An antimony substitutional on tin (Sb_Sn) (site 3 of 4) in Ag1 Au1 Pd4 Sn4 [Pm, monoclinic] (dopant: Sb, 25%) was studied in revTPSS, where its density of states within about 0.4 eV of the Fermi level equals 0.312 states/eV per atom.

An iron substitutional on cobalt (Fe_Co) in Co2 In9 K1 [P6/mmm, hexagonal] (1 in every 4 substituted) was studied in PBEsol (remark: doubtful), where its density of states within about 0.4 eV of the Fermi level equals 0.379 states/eV per atom.

A neutral cadmium self-interstitial (Cd_i) in Cd1 Sn2 Te3 [P-3m1, trigonal] (cell size N_atoms = 24) was studied in PBE, where its density of states within about 0.4 eV of the Fermi level equals 0.251 states/eV per atom.

Within PBE, a nitrogen substitutional on oxygen (N_O) (next to 2 Ir and 1 Ru) in Hf1 Ir1 O8 Ru2 [P2/m, monoclinic] (dopant: N, 12.5%) is found to have a density of states within about 0.4 eV of the Fermi level of 0.547 states/eV per atom.

An arsenic substitutional on sulfur (As_S) in Mo1 S2 Se2 Ta1 [P-6m2, hexagonal] (1 in every 8 substituted) was studied in PBE+D3(BJ), where its density of states within about 0.4 eV of the Fermi level equals 0.452 states/eV per atom.

Within PBE+D3(BJ), S substituting for P in Al2NP [C222] (under +0.8% of biaxial strain in the (110) plane (on the ordered crystal's own axes), 1 in 8) is found to have a density of states within about 0.4 eV of the Fermi level of 0.061 states/eV per atom.

A neutral tellurium vacancy (V_Te) in Pt1 Se1 Te1 [P3m1, trigonal] (cell size N_atoms = 27) was studied in PBE+D3(BJ), where its density of states within about 0.4 eV of the Fermi level equals 0.411 states/eV per atom.

Within LAK, a nitrogen substitutional on oxygen (N_O) (next to 1 Si) in Ge1 Hf1 Nb1 O8 Si1 [I-4m2, tetragonal] (dopant: N, 4.17%) is found to have a density of states within about 0.4 eV of the Fermi level of 0.208 states/eV per atom.

Within r2SCAN, YScB4 [Pmmm] is found to have a density of states within about 0.4 eV of the Fermi level of 0.288 states/eV per atom and an energy of mixing from ScB2 and YB2 in the P6/mmm structure of 28.35 meV/atom.

Within PBEsol, FeNiTlTe2 [F222] is found to have a density of states within about 0.4 eV of the Fermi level of 0.864 states/eV per atom, a spin polarisation near the Fermi level of -20.31 % and a largest spin moment on one atom of 2.197 μB.

Within rSCAN, a niobium substitutional on vanadium (Nb_V) (14-fold site) in B2 Si1 V5 [I4/mcm, tetragonal] (dopant: Nb, 10%) is found to have a density of states within about 0.4 eV of the Fermi level of 0.468 states/eV per atom.

Within r2SCAN, neutral nitrogen in an interstitial position (N_i) in Al1 C1 W1 Zr1 [P-6m2, hexagonal] (cell size N_atoms = 32) is found to have a density of states within about 0.4 eV of the Fermi level of 0.462 states/eV per atom.

V substituting for Ta in TaNbN2 [P-6m2] (25% V) was studied in TPSS, where its density of states within about 0.4 eV of the Fermi level equals 0.208 states/eV per atom.

A neutral palladium vacancy (V_Pd) in Ge2 Ni3 Pd1 Si2 [Pm, monoclinic] (cell size N_atoms = 32) was studied in rev-vdW-DF2, where its density of states within about 0.4 eV of the Fermi level equals 0.313 states/eV per atom.

Within PBE, Co1 Fe2 O4 [Fd-3m, cubic] is found to have a density of states within about 0.4 eV of the Fermi level of 0.725 states/eV per atom, a spin polarisation near the Fermi level of -92.22 % and a largest spin moment on one atom of 2.222 μB.

A zinc substitutional on palladium (Zn_Pd) in Pd1 Pt1 Si1 [C2/m, monoclinic] (1 in every 8 substituted) was studied in PBEsol, where its density of states within about 0.4 eV of the Fermi level equals 0.444 states/eV per atom.

Al4 Ta1 Ti1 [Amm2, orthorhombic] was studied in r2SCAN, where its density of states within about 0.4 eV of the Fermi level equals 0.396 states/eV per atom.

A gallium substitutional on aluminum (Ga_Al) (site 2 of 2) in Al2 Nb1 Ni1 [I-4m2, tetragonal] (1 in every 18 substituted) was studied in PW91, where its density of states within about 0.4 eV of the Fermi level equals 0.798 states/eV per atom.

A zirconium substitutional on hafnium (Zr_Hf) in Hf1 Si1 Te1 [P4/nmm, tetragonal] (dopant: Zr, 25%) was studied in PBE+D3(BJ), where its density of states within about 0.4 eV of the Fermi level equals 0.203 states/eV per atom.

A molybdenum substitutional on hafnium (Mo_Hf) in ordered Hf0.5Zr0.5C [R-3m, rhombohedral] (1 in every 7 substituted) was studied in PBE, where its density of states within about 0.4 eV of the Fermi level equals 0.212 states/eV per atom.

Ag1 Li1 Nb1 Ta1 Te6 [Cm, monoclinic] was studied in LDA, where its density of states within about 0.4 eV of the Fermi level equals 0.253 states/eV per atom.

MoFeP [Pnma] was studied in PBE, where its density of states within about 0.4 eV of the Fermi level equals 0.813 states/eV per atom.

Within PBEsol, a zirconium substitutional on sodium (Zr_Na) (next to 4 Al, 4 Ge, 4 Na and 1 Si) in Al2 Ge1 Na2 Si1 [P4mm, tetragonal] (1 in every 8 substituted) is found to have a density of states within about 0.4 eV of the Fermi level of 0.323 states/eV per atom.

Ta6SnPb [Pm-3] was studied in r2SCAN+rVV10 (remark: doubtful), where its density of states within about 0.4 eV of the Fermi level equals 0.834 states/eV per atom.